Calculated properties

| Formula | Space group | Method | Remark | Magnetic moment per atom [μ_B/atom] |
|---|---|---|---|---|
| Ti6ON5 | No. 12 | DFT-r2SCAN | - | 0.00 |
| NiPt3 | P-3m1 | DFT-r2SCAN | the magnetic order is undecided | 0.45 |
| Ti3Mg2O2N3 | No. 139 | DFT-r2SCAN | - | 0.00 |
| KHf6N8 | P2/m | DFT-r2SCAN | - | 0.00 |
| Y4Zr4N7 | P2/m | DFT-r2SCAN | - | 0.00 |
| Al4Cu3YO12 | No. 204 | DFT-r2SCAN | - | 0.00 |
| Pd2ScSb | No. 225 | DFT-r2SCAN | - | 0.00 |
| Co4KP3 | No. 123 | DFT-r2SCAN | - | 0.00 |
| Y2Po2O7 | Fd-3m | DFT-r2SCAN | - | 0.00 |
| TiBa2O4 | No. 139 | DFT-r2SCAN | - | 0.00 |
| AlRuCoSi | No. 51 | DFT-r2SCAN | - | 0.00 |
| TcNb7ScCuO21 | No. 1 | DFT-r2SCAN | - | 0.00 |